Simulation summary

gas-phase reaction P(tBu)3 → PH(tBu)2 + Me2C=CH2 by transition-state theory on PBE0-D3(BJ) (remark: not checked against measurements) -> log10 of the HPL rate constant k∞ in s⁻¹ at 200 °C -15.0, log10 of the HPL rate constant k∞ in s⁻¹ at 300 °C -9.9, log10 of the HPL rate constant k∞ in s⁻¹ at 400 °C -6.3
gas-phase reaction Si(iBu)4 → SiH(iBu)3 + Me2C=CH2 by transition-state theory on r2SCAN-D4//PBE0-D3(BJ) (remark: not checked against measurements) -> log10 of the HPL rate constant k∞ in s⁻¹ at 200 °C -21.2, log10 of the HPL rate constant k∞ in s⁻¹ at 300 °C -15.0, log10 of the HPL rate constant k∞ in s⁻¹ at 400 °C -10.6
gas-phase reaction ZnMe(tBu) → ZnHMe + Me2C=CH2 by transition-state theory on r2SCAN-D4//PBE0-D3(BJ) (remark: not checked against measurements) -> log10 of the HPL rate constant k∞ in s⁻¹ at 200 °C -6.1, log10 of the HPL rate constant k∞ in s⁻¹ at 300 °C -2.6, log10 of the HPL rate constant k∞ in s⁻¹ at 400 °C -0.1
gas-phase reaction SiH3(NHEt) → SiH2 + EtNH2 by transition-state theory on r2SCAN-D4//PBE0-D3(BJ) (remark: not checked against measurements; the saddle lies below the separated products) -> log10 of the HPL rate constant k∞ in s⁻¹ at 200 °C -16.8, log10 of the HPL rate constant k∞ in s⁻¹ at 300 °C -11.6, log10 of the HPL rate constant k∞ in s⁻¹ at 400 °C -7.9
gas-phase reaction Ga(OEt) → Ga(OH) + C2H4 by transition-state theory on r2SCAN-D4//PBE0-D3(BJ) (remark: not checked against measurements) -> log10 of the HPL rate constant k∞ in s⁻¹ at 200 °C -14.6, log10 of the HPL rate constant k∞ in s⁻¹ at 300 °C -9.6, log10 of the HPL rate constant k∞ in s⁻¹ at 400 °C -6.1
gas-phase reaction ZnH2 → Zn + H2 by transition-state theory on PBE0-D3(BJ) (remark: not checked against measurements) -> log10 of the HPL rate constant k∞ in s⁻¹ at 200 °C -20.4, log10 of the HPL rate constant k∞ in s⁻¹ at 300 °C -14.3, log10 of the HPL rate constant k∞ in s⁻¹ at 400 °C -10.0
gas-phase reaction Si(iPr)Cl3 → SiHCl3 + propene by transition-state theory on ωB97M-V//PBE0-D3(BJ) (remark: not checked against measurements) -> log10 of the HPL rate constant k∞ in s⁻¹ at 200 °C -25.0, log10 of the HPL rate constant k∞ in s⁻¹ at 300 °C -18.4, log10 of the HPL rate constant k∞ in s⁻¹ at 400 °C -13.7
gas-phase reaction AlCl2(NHMe) → AlHCl2 + HN=CH2 by transition-state theory on r2SCAN-D4//PBE0-D3(BJ) (remark: not checked against measurements; the saddle lies below the separated products) -> log10 of the HPL rate constant k∞ in s⁻¹ at 200 °C -4.7, log10 of the HPL rate constant k∞ in s⁻¹ at 300 °C -1.5, log10 of the HPL rate constant k∞ in s⁻¹ at 400 °C 0.7
gas-phase reaction Ti(NMe2)3(OMe) → TiH(NMe2)3 + HCHO by transition-state theory on r2SCAN-D4//PBE0-D3(BJ) (remark: not checked against measurements; the saddle lies below the separated products) -> log10 of the HPL rate constant k∞ in s⁻¹ at 200 °C -14.7, log10 of the HPL rate constant k∞ in s⁻¹ at 300 °C -9.9, log10 of the HPL rate constant k∞ in s⁻¹ at 400 °C -6.6
gas-phase reaction BiH2(NH2) → BiH + NH3 by transition-state theory on r2SCAN-D4//PBE0-D3(BJ) (remark: not checked against measurements; the products need a change of spin) -> log10 of the HPL rate constant k∞ in s⁻¹ at 200 °C -2.8, log10 of the HPL rate constant k∞ in s⁻¹ at 300 °C 0.0, log10 of the HPL rate constant k∞ in s⁻¹ at 400 °C 2.0
gas-phase reaction AlH2(OiPr) → AlH2(OH) + propene by transition-state theory on r2SCAN-D4//PBE0-D3(BJ) (remark: not checked against measurements) -> log10 of the HPL rate constant k∞ in s⁻¹ at 200 °C -12.7, log10 of the HPL rate constant k∞ in s⁻¹ at 300 °C -8.0, log10 of the HPL rate constant k∞ in s⁻¹ at 400 °C -4.7
the gas-phase reaction Si(OMe)3(OEt) → SiH(OMe)3 + MeCHO by transition-state theory on CCSD(T)//PBE0-D3(BJ) (remark: not checked against measurements) -> log10 of the HPL rate constant k∞ in s⁻¹ at 200 °C -22.0, log10 of the HPL rate constant k∞ in s⁻¹ at 300 °C -15.8, log10 of the HPL rate constant k∞ in s⁻¹ at 400 °C -11.5